First-principles data

orthorhombic Zr2V2CN3 (space group Cmmm); MACE-MPA-0 (machine-learned potential); lowest zone-center optical phonon frequency (negative if imaginary): 119.0 cm⁻¹
orthorhombic Mo2NiCuAl4 (space group Amm2); DFT-PBEsol; lowest zone-center optical phonon frequency (negative if imaginary): 45.75 cm⁻¹
hcp Mg, +3% biaxial strain in the (0001) plane, other dimensions held; EAM (force field); lowest zone-center optical phonon frequency (negative if imaginary): 159.2 cm⁻¹
monoclinic GaB5N3Sb3 (space group Cm); PET-OMAD-S (machine-learned potential); lowest zone-center optical phonon frequency (negative if imaginary): -51.77 cm⁻¹
cubic CaSiSe3 (space group Pm-3m); DFT-PBEsol; lowest zone-center optical phonon frequency (negative if imaginary): -101.4 cm⁻¹
GeSiO4 (space group I41md), +1.5% biaxial strain in the (001) plane; DFT-r2SCAN; lowest zone-center optical phonon frequency (negative if imaginary): 203.8 cm⁻¹; ε∞ (isotropic average): 3.619; zero-frequency electronic refractive index (directional average): 1.902; birefringence (ne − no): 0.061
CaAl2Po4 (space group I422); PET-MAD-S 1.6 (machine-learned potential); lowest zone-center optical phonon frequency (negative if imaginary): 38.12 cm⁻¹
monoclinic Na2ScTiSe4 (space group P2/m); SevenNet-0 (machine-learned potential); lowest zone-center optical phonon frequency (negative if imaginary): 51.51 cm⁻¹
Pu4LuCo3 (space group I4/mcm); SevenNet-0 (machine-learned potential) (remark: doubtful: it relaxed to a cell whose proportions differ from the given one's by over 8%); lowest zone-center optical phonon frequency (negative if imaginary): -132.9 cm⁻¹
monoclinic Ca2Sc3S6 (space group C2/m); MACE-MPA-0 (machine-learned potential); lowest zone-center optical phonon frequency (negative if imaginary): 133.1 cm⁻¹
cubic Fe3As (space group Pm-3m); DFT-PBEsol; lowest zone-center optical phonon frequency (negative if imaginary): 134.7 cm⁻¹
orthorhombic ZnSnO3 (space group Amm2); DFT (LDA); lowest zone-center optical phonon frequency (negative if imaginary): -75.94 cm⁻¹
rhombohedral AuRhO2 (space group R-3m); DFT-PBEsol; lowest zone-center optical phonon frequency (negative if imaginary): 107.1 cm⁻¹; optical absorption threshold at 10 per micron: 1.216 eV; reflectance R at λ = 589 nm: 39.24 %; n(589 nm): 3.064; extinction coefficient at 589 nm: 1.911; extinction coefficient at 193 nm: 1.307
CuAl8 (space group I4/mmm); PET-OMat-S (machine-learned potential); lowest zone-center optical phonon frequency (negative if imaginary): 66.90 cm⁻¹
monoclinic Ti2NiAs (space group P21/m); MACE-MPA-0 (machine-learned potential); lowest zone-center optical phonon frequency (negative if imaginary): 96.29 cm⁻¹
Mg6Rh2Pt (space group P-3m1); PET-OMAD-S (machine-learned potential); lowest zone-center optical phonon frequency (negative if imaginary): 63.36 cm⁻¹
tetragonal Cs3Ag2I (space group P4/mmm); vdW-DF2; lowest zone-center optical phonon frequency (negative if imaginary): 25.92 cm⁻¹
Mg2Cu (space group Fm-3m); EAM (force field); lowest zone-center optical phonon frequency (negative if imaginary): 210.1 cm⁻¹
MgTi3C (space group Pm-3m); PET-MAD-S 1.6 (machine-learned potential); lowest zone-center optical phonon frequency (negative if imaginary): 221.1 cm⁻¹
monoclinic Fe2Pt5Ni3 (space group C2/m); EAM (force field); lowest zone-center optical phonon frequency (negative if imaginary): 57.24 cm⁻¹
rhombohedral La2YNi9 (space group R-3m); PET-OMat-S (machine-learned potential); lowest zone-center optical phonon frequency (negative if imaginary): 73.79 cm⁻¹
monoclinic La2Pd4Pt2Si (space group C2/m); PET-OMat-S (machine-learned potential); lowest zone-center optical phonon frequency (negative if imaginary): 50.71 cm⁻¹
rhombohedral Pb4HgSe5 (space group R-3m); PET-MAD-S 1.6 (machine-learned potential); lowest zone-center optical phonon frequency (negative if imaginary): 24.90 cm⁻¹
tetragonal HfSiSe (space group P4/nmm); DFT-r2SCAN; lowest zone-center optical phonon frequency (negative if imaginary): 93.18 cm⁻¹
orthorhombic Ni2In (space group Pnma); PET-OMat-S (machine-learned potential); lowest zone-center optical phonon frequency (negative if imaginary): 65.82 cm⁻¹
HgCdSTe (space group R3m); DFT-PBEsol; lowest zone-center optical phonon frequency (negative if imaginary): 24.74 cm⁻¹
orthorhombic Co2Sn3Pb (space group Fmm2); PET-OMat-S (machine-learned potential); lowest zone-center optical phonon frequency (negative if imaginary): 86.38 cm⁻¹
FePtPd2 (space group P3m1); EAM (force field); lowest zone-center optical phonon frequency (negative if imaginary): 53.96 cm⁻¹
orthorhombic ZrCo5 (space group Cmmm); EAM (force field); lowest zone-center optical phonon frequency (negative if imaginary): 129.8 cm⁻¹
tetragonal C3H9In (space group P42/n); r2SCAN+D3(BJ); lowest zone-center optical phonon frequency (negative if imaginary): -96.12 cm⁻¹
trigonal Nb3Mn8Zn (space group P3m1); PET-OMat-S (machine-learned potential); lowest zone-center optical phonon frequency (negative if imaginary): 95.04 cm⁻¹
tetragonal MnCoTiSi2 (space group I-4m2); DFT-PBEsol; lowest zone-center optical phonon frequency (negative if imaginary): 151.7 cm⁻¹